| Crystal | Space group | Case | Theory | Remark | Result |
|---|---|---|---|---|---|
| (011)-oriented Cu₇K₂S₆Zn surface | Cmm2 | - | the study of adsorption in HSE06+D4 (starting from r2SCAN's structures) | on one of two sides that nearly tie | adsorption energy of CH3 by HSE06+D4 0.56 eV; adsorption energy of H less that of CH3 by HSE06+D4 -0.97 eV |
| AsCo₃O₈ | C2/m | - | r2SCAN+U | - | largest atomic moment 1.03 μB; magnetisation 0.00 T; lead of parallel spins over the best other order -6 meV per magnetic atom |
| Ti2SiSeS | P4/nmm | - | r2SCAN | - | volume 16.6 Å³/atom |
| Rb4BaSrTh2O8 | C2/m | - | r2SCAN | - | volume 20.2 Å³/atom |
| Ca₃MgSnTe₅ | P3m1 | - | G0W0 with spin-orbit coupling | - | theoretical band gap 1.55 eV |
| C₃HfNb₂ | Immm | - | r2SCAN | - | magnetic moment 0.00 μB/atom |
| BMoN₂Zr₂ | Cmcm | - | r2SCAN | - | density 7.64 g/cm³; energy above competing phases 3 meV/atom; cohesive energy 6.94 eV/atom; states at Fermi level 0.28 per eV per atom |
| S₂₄Sc₄Zr₉ | P3̄m1 | - | r2SCAN+rVV10 | - | magnetic moment 0.00 μB/atom |
| Cu₂PdZn₅ | I4/mmm | - | r2SCAN | - | formation energy -0.23 eV/atom |
| HgZn2BeTe4 | I-42m | (102) surface | r2SCAN+rVV10 | - | surface energy 0.41 J/m2 |
| BCuGdGe₂₄P₅Si₃₂ | P1 | - | r2SCAN | the magnetic order is undecided | magnetic moment 0.11 μB/atom |
| Si₅Y₈ | I4/mcm | - | r2SCAN | - | formation energy -0.74 eV/atom |